{"compound": "MnGeO3", "space_group": "Pnma", "method": "DFT-r2SCAN", "stabilization energy of the most stable spin configuration found, collinear or not, relative to the trial's own configuration [meV per magnetic atom]": 0.0, "frozen-geometry noncollinear (NCL) energy gain [meV per magnetic atom]": 0.0, "stabilisation energy of non-collinear magnetic order with respect to the lowest-energy collinear order [meV per magnetic atom]": 0.0, "energy gain of noncoplanar order over the lowest coplanar or collinear state [meV per magnetic atom]": 0.0, "ΔE = E(FM) − E(lowest order, noncollinear included) [meV per magnetic atom]": 29, "net magnetization after relaxing the spin orientations [T]": 0.00}
{"compound": "Fe8O9", "space_group": "P-1", "method": "r²SCAN+U", "stabilization energy of the most stable spin configuration found, collinear or not, relative to the trial's own configuration [meV per magnetic atom]": 0.0, "frozen-geometry noncollinear (NCL) energy gain [meV per magnetic atom]": 0.0, "stabilisation energy of non-collinear magnetic order with respect to the lowest-energy collinear order [meV per magnetic atom]": 0.0, "energy gain of noncoplanar order over the lowest coplanar or collinear state [meV per magnetic atom]": 0.0, "ΔE = E(FM) − E(lowest order, noncollinear included) [meV per magnetic atom]": 49, "net magnetization after relaxing the spin orientations [T]": 0.00}
{"compound": "inverse spinel NiFe2O4", "space_group": "Imma", "method": "r²SCAN+U", "stabilization energy of the most stable spin configuration found, collinear or not, relative to the trial's own configuration [meV per magnetic atom]": 0.0, "frozen-geometry noncollinear (NCL) energy gain [meV per magnetic atom]": 0.0, "stabilisation energy of non-collinear magnetic order with respect to the lowest-energy collinear order [meV per magnetic atom]": 0.0, "energy gain of noncoplanar order over the lowest coplanar or collinear state [meV per magnetic atom]": 0.0, "ΔE = E(FM) − E(lowest order, noncollinear included) [meV per magnetic atom]": 207, "net magnetization after relaxing the spin orientations [T]": 0.32}